DFT results

HfTiSi2 [P21/m], (010) surface, 7.4 Å film
functional: DFT (PBEsol)
surface energy σ: 2.1 J/m2

TiGeSi [Fdd2], point defect Ga_Si, 1 in 12
functional: PET-OMAD-S (machine-learned potential)
substitution energy E_sub: 0.4 eV

SiC [R3m], neutral point defect v_Si, under -1% of biaxial strain in the (111) plane, 54-atom cell
functional: DFT (PBE)
remark: doubtful
total magnetic moment per cell: 0.222 Bohr magnetons
largest local magnetic moment (spin contribution): 0.187 Bohr magnetons

K2Pb2Si2O7(10-10) surface [P-3], 9.9 Å film
functional: DFT (PBE)
IP: 4.6 eV

Al3GaN4 [Pm-3m], point defect Se_N (next to 6 Al), 1 in 16
functional: r2SCAN+D3(BJ)
remark: doubtful
total magnetic moment per cell: 0.344 Bohr magnetons
largest local magnetic moment (spin contribution): 0.025 Bohr magnetons

In3AsSb2 [I-4m2]
functional: PET-MAD-S 1.6 (machine-learned potential)
formation energy: -0.3 eV/atom

MgZnV2F10 [C2]
functional: SCAN
remark: doubtful: it includes the strain energy of another functional's geometry
formation energy: -3.2 eV/atom

1T-HfSe2 [P-3m1], sheet, 4 layers
functional: r2SCAN+rVV10
EA: 5.0 eV